DFT results

Formula, System, Theory, Remark, Result, experimental value
SrHfO3 perovskite, "(110) epitaxial film at a biaxial misfit strain of 0%, P-1 phase, pseudocubic axes chosen so that a ≤ b", DFT-PBEsol, not checked against measurements, lattice constant a 4.066 Å; lattice parameter b 4.076 Å; unit cell parameter c 4.071 Å; cell volume per formula unit 67.47 Å³; average bond angle at the anions bridging octahedra 156.5 °; largest absolute difference between a cell angle and 90° 0.2 °, -
NiAs-type CuSn, -, DFT-r2SCAN, -, lattice constant a 4.137 Å; unit-cell parameter c 5.016 Å, "a = 4.19, c = 5.086 Å (NiAs type)"
"magnesium and hafnium co-doped zinc blende GaN, 4.17 at.% Mg and 4.17 at.% Hf on the cation sublattice", "fully relaxed Ga44Mg2Hf2N48 supercell, one special quasi-random structure", DFT (LDA), not checked against measurements, a 4.483 Å, -
the 180° domain wall on (10-10) in wurtzite Ga0.565Sc0.435N, "the zigzag inversion boundary IDB*, one random arrangement of 216 sites", r2SCAN+rVV10, -, unit-cell parameter a in the single-domain state 3.347 Å; unit-cell edge c of a single domain 5.145 Å, -
wurtzite Al0.75Sc0.25N in which Mg replaces 2.08% of the cations and O replaces 2.08% of the anions, "fully relaxed Al35Sc12MgN47O supercell, one special quasi-random structure", r2SCAN+rVV10, not checked against measurements, a 3.222 Å; c lattice parameter 5.006 Å, -
"(Ta, N) co-substituted perovskite SrTiO3 (1 Ta on Ti sites and 1 N on O sites per 4 formula units)", "most stable configuration found, fully relaxed, P4 symmetry, pseudocubic a ≤ b ≤ c", DFT (LDA), not checked against measurements, lattice constant a 3.856 Å; lattice parameter b 3.856 Å; unit cell parameter c 3.953 Å; cell volume per formula unit 58.77 Å³; average bond angle at the anions bridging octahedra 169.0 °, -
polar orthorhombic (Pca21) ZrO2 with uncompensated vacancies on 1.56% of the O sites, "(111) film at 0% biaxial strain, Zr32O63 cell", DFT-r2SCAN, not checked against measurements, a 5.281 Å; lattice constant b 5.074 Å; c lattice parameter 5.090 Å, -
B3-type AlN with Sc at 27.1% cation-site occupancy, "fully relaxed Al35Sc13N48 supercell, one special quasi-random structure", DFT-r2SCAN, -, a 4.506 Å, -